Computed values

| Compound | System | Theory | Remark | Result |
|---|---|---|---|---|
| V_O+S near the SiO₂/Si₀.₅Ge₀.₅(001) interface, with the Si₀.₅Ge₀.₅ strained to Si | in the Si₀.₅Ge₀.₅, 0.3 Å away from interface 1 | HISS | one site in one model; not checked against measurements | passivation reaction energy (negative if exothermic) exchanging atoms with orthorhombic S8 (Fermi level at mid-gap of Si0.5Ge0.5) -2.20 eV; passivation reaction energy (negative if exothermic) from H2S, releasing H2 (Fermi level at mid-gap of Si0.5Ge0.5) -1.70 eV |
| normal Si–Si bond carrying an added S atom close to the Si(001)/SiO₂ interface | 0.2 Å into the a-SiO₂ from interface 2 | HISS | one site in one model; includes a wider rearrangement of the stack; not checked against measurements | passivation reaction energy (negative if exothermic) exchanging atoms with orthorhombic S8 (Fermi level at mid-gap of Si) 0.48 eV; reaction energy for defect + H₂S → passivated defect + H₂ (negative if exothermic), Fermi level at midgap of Si 0.98 eV |